Calculated properties

Compound	Case	Functional	Remark	Result
single gas-phase pair of neutral B and Cs atoms	lowest-energy electronic state found	scalar-relativistic r2SCAN	-	splitting between the two lowest-energy electron configurations found (R = 2.4 Å) 0.72 eV
single gas-phase pair of neutral Ga and Cs atoms	lowest-energy electronic state found	scalar-relativistic r2SCAN	-	splitting between the two lowest-energy electron configurations found (R = 0.8 Å) 0.91 eV; splitting between the two lowest-energy electron configurations found (R = 2.2 Å) 0.99 eV; splitting between the two lowest-energy electron configurations found (R = 2.4 Å) 0.97 eV; splitting between the two lowest-energy electron configurations found (R = 2.6 Å) 0.78 eV; splitting between the two lowest-energy electron configurations found (R = 2.8 Å) 0.44 eV
an isolated pair of neutral Ti and As atoms	lowest electronic state found	scalar-relativistic r2SCAN	-	splitting between the two lowest-energy electron configurations found (R = 1.3 Å) 0.34 eV; splitting between the two lowest-energy electron configurations found (R = 1.4 Å) 0.58 eV; splitting between the two lowest-energy electron configurations found (R = 1.5 Å) 0.74 eV; splitting between the two lowest-energy electron configurations found (R = 1.6 Å) 0.09 eV; splitting between the two lowest-energy electron configurations found (R = 1.8 Å) 0.29 eV; splitting between the two lowest-energy electron configurations found (R = 2 Å) 0.15 eV
an isolated pair of neutral B and Mo atoms	lowest electronic state found	scalar-relativistic r2SCAN	-	splitting between the two lowest-energy electron configurations found (R = 1.3 Å) 0.09 eV; splitting between the two lowest-energy electron configurations found (R = 1.4 Å) 0.11 eV; splitting between the two lowest-energy electron configurations found (R = 1.5 Å) 0.01 eV; splitting between the two lowest-energy electron configurations found (R = 1.6 Å) 0.09 eV
an isolated pair of neutral F and Tc atoms	lowest electronic state found	scalar-relativistic r2SCAN	-	splitting between the two lowest-energy electron configurations found (R = 0.2 Å) 0.24 eV; splitting between the two lowest-energy electron configurations found (R = 0.25 Å) 0.56 eV; splitting between the two lowest-energy electron configurations found (R = 0.3 Å) 0.45 eV; splitting between the two lowest-energy electron configurations found (R = 0.35 Å) 0.23 eV; splitting between the two lowest-energy electron configurations found (R = 0.4 Å) 0.19 eV; splitting between the two lowest-energy electron configurations found (R = 0.45 Å) 0.35 eV
an isolated pair of neutral Be and Pd atoms	lowest electronic state found	scalar-relativistic r2SCAN	-	splitting between the two lowest-energy electron configurations found (R = 0.125 Å) 0.48 eV; splitting between the two lowest-energy electron configurations found (R = 0.15 Å) 0.43 eV; splitting between the two lowest-energy electron configurations found (R = 0.2 Å) 0.27 eV; splitting between the two lowest-energy electron configurations found (R = 0.25 Å) 0.68 eV; splitting between the two lowest-energy electron configurations found (R = 0.5 Å) 0.93 eV; splitting between the two lowest-energy electron configurations found (R = 0.6 Å) 0.75 eV
an isolated pair of neutral Ti and Kr atoms	lowest electronic state found	scalar-relativistic r2SCAN	-	splitting between the two lowest-energy electron configurations found (R = 1.1 Å) 0.40 eV; splitting between the two lowest-energy electron configurations found (R = 1.2 Å) 0.49 eV; splitting between the two lowest-energy electron configurations found (R = 1.3 Å) 0.25 eV; splitting between the two lowest-energy electron configurations found (R = 1.4 Å) 0.03 eV; splitting between the two lowest-energy electron configurations found (R = 1.5 Å) 0.03 eV; splitting between the two lowest-energy electron configurations found (R = 1.6 Å) 0.02 eV
an isolated pair of neutral Si and Sb atoms	lowest electronic state found	scalar-relativistic r2SCAN	the basis may hold a barely bound electron too tightly	splitting between the two lowest-energy electron configurations found (R = 0.4 Å) 0.03 eV
single gas-phase pair of neutral Cr and In atoms	lowest-energy electronic state found	scalar-relativistic r2SCAN	-	splitting between the two lowest-energy electron configurations found (R = 1.5 Å) 0.24 eV; splitting between the two lowest-energy electron configurations found (R = 1.6 Å) 0.06 eV; splitting between the two lowest-energy electron configurations found (R = 1.8 Å) 0.45 eV; splitting between the two lowest-energy electron configurations found (R = 2 Å) 0.26 eV; splitting between the two lowest-energy electron configurations found (R = 2.2 Å) 0.10 eV; splitting between the two lowest-energy electron configurations found (R = 2.4 Å) 0.07 eV
single gas-phase pair of neutral Se and Te atoms	lowest-energy electronic state found	scalar-relativistic r2SCAN	-	splitting between the two lowest-energy electron configurations found (R = 0.3 Å) 0.24 eV; splitting between the two lowest-energy electron configurations found (R = 0.35 Å) 0.05 eV; splitting between the two lowest-energy electron configurations found (R = 0.4 Å) 0.09 eV; splitting between the two lowest-energy electron configurations found (R = 0.45 Å) 0.03 eV; splitting between the two lowest-energy electron configurations found (R = 0.5 Å) 0.02 eV; splitting between the two lowest-energy electron configurations found (R = 0.6 Å) 0.07 eV
single gas-phase pair of neutral Ti and Cr atoms	lowest-energy electronic state found	scalar-relativistic r2SCAN	-	splitting between the two lowest-energy electron configurations found (R = 1.2 Å) 0.47 eV; splitting between the two lowest-energy electron configurations found (R = 1.3 Å) 0.15 eV; splitting between the two lowest-energy electron configurations found (R = 1.4 Å) 0.65 eV; splitting between the two lowest-energy electron configurations found (R = 1.5 Å) 0.18 eV; splitting between the two lowest-energy electron configurations found (R = 1.6 Å) 0.05 eV; splitting between the two lowest-energy electron configurations found (R = 1.8 Å) 0.17 eV
single gas-phase pair of neutral P and Ru atoms	lowest-energy electronic state found	scalar-relativistic r2SCAN	-	splitting between the two lowest-energy electron configurations found (R = 0.35 Å) 0.86 eV; splitting between the two lowest-energy electron configurations found (R = 0.4 Å) 0.50 eV; splitting between the two lowest-energy electron configurations found (R = 0.45 Å) 0.60 eV; splitting between the two lowest-energy electron configurations found (R = 0.6 Å) 0.24 eV; splitting between the two lowest-energy electron configurations found (R = 0.7 Å) 0.06 eV; splitting between the two lowest-energy electron configurations found (R = 0.9 Å) 0.17 eV
single gas-phase pair of neutral Co and Kr atoms	lowest-energy electronic state found	scalar-relativistic r2SCAN	-	splitting between the two lowest-energy electron configurations found (R = 2.6 Å) 0.05 eV; splitting between the two lowest-energy electron configurations found (R = 2.8 Å) 0.05 eV
single gas-phase pair of neutral Li and Bi atoms	lowest-energy electronic state found	scalar-relativistic r2SCAN	-	splitting between the two lowest-energy electron configurations found (R = 1.3 Å) 0.92 eV; splitting between the two lowest-energy electron configurations found (R = 1.4 Å) 0.53 eV; splitting between the two lowest-energy electron configurations found (R = 1.5 Å) 0.10 eV; splitting between the two lowest-energy electron configurations found (R = 1.6 Å) 0.32 eV; splitting between the two lowest-energy electron configurations found (R = 1.8 Å) 0.39 eV; splitting between the two lowest-energy electron configurations found (R = 2 Å) 0.08 eV
single gas-phase pair of neutral Ga and Br atoms	lowest-energy electronic state found	scalar-relativistic r2SCAN	-	splitting between the two lowest-energy electron configurations found (R = 0.45 Å) 0.47 eV; splitting between the two lowest-energy electron configurations found (R = 0.5 Å) 0.68 eV; splitting between the two lowest-energy electron configurations found (R = 0.6 Å) 0.06 eV; splitting between the two lowest-energy electron configurations found (R = 0.7 Å) 0.75 eV
single gas-phase pair of neutral H and Mo atoms	lowest-energy electronic state found	scalar-relativistic r2SCAN	-	splitting between the two lowest-energy electron configurations found (R = 0.05 Å) 0.32 eV; splitting between the two lowest-energy electron configurations found (R = 0.07 Å) 0.55 eV; splitting between the two lowest-energy electron configurations found (R = 0.1 Å) 0.89 eV; splitting between the two lowest-energy electron configurations found (R = 0.15 Å) 0.97 eV; splitting between the two lowest-energy electron configurations found (R = 0.2 Å) 0.72 eV; splitting between the two lowest-energy electron configurations found (R = 0.25 Å) 0.68 eV
single gas-phase pair of neutral Y and Cd atoms	lowest-energy electronic state found	scalar-relativistic r2SCAN	-	splitting between the two lowest-energy electron configurations found (R = 2.2 Å) 0.43 eV; splitting between the two lowest-energy electron configurations found (R = 2.4 Å) 0.44 eV; splitting between the two lowest-energy electron configurations found (R = 2.6 Å) 0.11 eV; splitting between the two lowest-energy electron configurations found (R = 2.8 Å) 0.04 eV; splitting between the two lowest-energy electron configurations found (R = 3 Å) 0.17 eV
single gas-phase pair of neutral Co and Sb atoms	lowest-energy electronic state found	scalar-relativistic r2SCAN	-	splitting between the two lowest-energy electron configurations found (R = 0.35 Å) 0.08 eV; splitting between the two lowest-energy electron configurations found (R = 0.45 Å) 0.59 eV; splitting between the two lowest-energy electron configurations found (R = 0.7 Å) 0.50 eV; splitting between the two lowest-energy electron configurations found (R = 0.8 Å) 0.32 eV; splitting between the two lowest-energy electron configurations found (R = 0.9 Å) 0.45 eV; splitting between the two lowest-energy electron configurations found (R = 1 Å) 0.22 eV
an isolated pair of neutral Ga and Sn atoms	lowest electronic state found	scalar-relativistic r2SCAN	-	splitting between the two lowest-energy electron configurations found (R = 1.8 Å) 0.71 eV; splitting between the two lowest-energy electron configurations found (R = 2 Å) 0.03 eV; splitting between the two lowest-energy electron configurations found (R = 2.2 Å) 0.49 eV; splitting between the two lowest-energy electron configurations found (R = 2.4 Å) 0.87 eV
single gas-phase pair of neutral Mn and Pb atoms	lowest-energy electronic state found	scalar-relativistic r2SCAN	-	splitting between the two lowest-energy electron configurations found (R = 2 Å) 0.88 eV; splitting between the two lowest-energy electron configurations found (R = 2.2 Å) 0.73 eV; splitting between the two lowest-energy electron configurations found (R = 2.4 Å) 0.59 eV
single gas-phase pair of neutral Cr and Rh atoms	lowest-energy electronic state found	scalar-relativistic r2SCAN	-	splitting between the two lowest-energy electron configurations found (R = 1 Å) 0.30 eV; splitting between the two lowest-energy electron configurations found (R = 1.1 Å) 0.08 eV; splitting between the two lowest-energy electron configurations found (R = 1.2 Å) 0.16 eV; splitting between the two lowest-energy electron configurations found (R = 1.3 Å) 0.36 eV; splitting between the two lowest-energy electron configurations found (R = 1.4 Å) 0.38 eV; splitting between the two lowest-energy electron configurations found (R = 1.5 Å) 0.12 eV
single gas-phase pair of neutral Zr and Rh atoms	lowest-energy electronic state found	scalar-relativistic r2SCAN	-	splitting between the two lowest-energy electron configurations found (R = 1.3 Å) 0.03 eV; splitting between the two lowest-energy electron configurations found (R = 1.4 Å) 0.20 eV; splitting between the two lowest-energy electron configurations found (R = 1.5 Å) 0.23 eV; splitting between the two lowest-energy electron configurations found (R = 1.6 Å) 0.12 eV; splitting between the two lowest-energy electron configurations found (R = 1.8 Å) 0.01 eV; splitting between the two lowest-energy electron configurations found (R = 2 Å) 0.38 eV
single gas-phase pair of neutral Sc and Kr atoms	lowest-energy electronic state found	scalar-relativistic r2SCAN	-	splitting between the two lowest-energy electron configurations found (R = 1.1 Å) 0.01 eV; splitting between the two lowest-energy electron configurations found (R = 1.2 Å) 0.09 eV; splitting between the two lowest-energy electron configurations found (R = 1.3 Å) 0.68 eV; splitting between the two lowest-energy electron configurations found (R = 1.4 Å) 0.51 eV; splitting between the two lowest-energy electron configurations found (R = 1.5 Å) 0.31 eV; splitting between the two lowest-energy electron configurations found (R = 1.6 Å) 0.25 eV
single gas-phase pair of neutral Nb and Ag atoms	lowest-energy electronic state found	scalar-relativistic r2SCAN	-	splitting between the two lowest-energy electron configurations found (R = 1.3 Å) 0.06 eV; splitting between the two lowest-energy electron configurations found (R = 1.4 Å) 0.06 eV; splitting between the two lowest-energy electron configurations found (R = 1.5 Å) 0.11 eV; splitting between the two lowest-energy electron configurations found (R = 1.6 Å) 0.11 eV; splitting between the two lowest-energy electron configurations found (R = 1.8 Å) 0.08 eV; splitting between the two lowest-energy electron configurations found (R = 2 Å) 0.12 eV
single gas-phase pair of neutral O and I atoms	lowest-energy electronic state found	scalar-relativistic r2SCAN	-	splitting between the two lowest-energy electron configurations found (R = 0.9 Å) 0.63 eV
an isolated pair of neutral Mn and Rb atoms	lowest electronic state found	scalar-relativistic r2SCAN	-	splitting between the two lowest-energy electron configurations found (R = 1.2 Å) 0.05 eV; splitting between the two lowest-energy electron configurations found (R = 1.3 Å) 0.04 eV; splitting between the two lowest-energy electron configurations found (R = 1.4 Å) 0.14 eV; splitting between the two lowest-energy electron configurations found (R = 1.5 Å) 0.21 eV; splitting between the two lowest-energy electron configurations found (R = 1.6 Å) 0.16 eV; splitting between the two lowest-energy electron configurations found (R = 1.8 Å) 0.34 eV
an isolated pair of neutral Pd and Hf atoms	lowest electronic state found	scalar-relativistic r2SCAN	-	splitting between the two lowest-energy electron configurations found (R = 1.5 Å) 0.24 eV; splitting between the two lowest-energy electron configurations found (R = 1.6 Å) 0.23 eV; splitting between the two lowest-energy electron configurations found (R = 1.8 Å) 0.22 eV; splitting between the two lowest-energy electron configurations found (R = 2 Å) 0.23 eV; splitting between the two lowest-energy electron configurations found (R = 2.2 Å) 0.61 eV
single gas-phase pair of neutral In and La atoms	lowest-energy electronic state found	scalar-relativistic r2SCAN	-	splitting between the two lowest-energy electron configurations found (R = 2 Å) 0.39 eV; splitting between the two lowest-energy electron configurations found (R = 2.2 Å) 0.17 eV; splitting between the two lowest-energy electron configurations found (R = 2.4 Å) 0.09 eV; splitting between the two lowest-energy electron configurations found (R = 2.6 Å) 0.16 eV; splitting between the two lowest-energy electron configurations found (R = 2.8 Å) 0.18 eV
single gas-phase pair of neutral Be and Ar atoms	lowest-energy electronic state found	scalar-relativistic r2SCAN	-	splitting between the two lowest-energy electron configurations found (R = 0.35 Å) 0.95 eV; splitting between the two lowest-energy electron configurations found (R = 0.5 Å) 0.88 eV; splitting between the two lowest-energy electron configurations found (R = 0.6 Å) 0.25 eV; splitting between the two lowest-energy electron configurations found (R = 0.7 Å) 0.41 eV; splitting between the two lowest-energy electron configurations found (R = 0.8 Å) 0.75 eV; splitting between the two lowest-energy electron configurations found (R = 1.2 Å) 0.93 eV
single gas-phase pair of neutral Mn and Hf atoms	lowest-energy electronic state found	scalar-relativistic r2SCAN	-	splitting between the two lowest-energy electron configurations found (R = 0.7 Å) 0.61 eV; splitting between the two lowest-energy electron configurations found (R = 1.5 Å) 0.50 eV; splitting between the two lowest-energy electron configurations found (R = 1.8 Å) 0.64 eV; splitting between the two lowest-energy electron configurations found (R = 2 Å) 0.05 eV
single gas-phase pair of neutral Zr and Au atoms	lowest-energy electronic state found	scalar-relativistic r2SCAN	-	splitting between the two lowest-energy electron configurations found (R = 1.1 Å) 0.04 eV; splitting between the two lowest-energy electron configurations found (R = 1.2 Å) 0.16 eV; splitting between the two lowest-energy electron configurations found (R = 1.3 Å) 0.23 eV; splitting between the two lowest-energy electron configurations found (R = 1.4 Å) 0.03 eV; splitting between the two lowest-energy electron configurations found (R = 1.5 Å) 0.02 eV; splitting between the two lowest-energy electron configurations found (R = 1.6 Å) 0.02 eV
single gas-phase pair of neutral Ag and Hg atoms	lowest-energy electronic state found	scalar-relativistic r2SCAN	-	splitting between the two lowest-energy electron configurations found (R = 1.2 Å) 0.40 eV; splitting between the two lowest-energy electron configurations found (R = 1.3 Å) 0.62 eV; splitting between the two lowest-energy electron configurations found (R = 1.4 Å) 0.09 eV; splitting between the two lowest-energy electron configurations found (R = 1.5 Å) 0.60 eV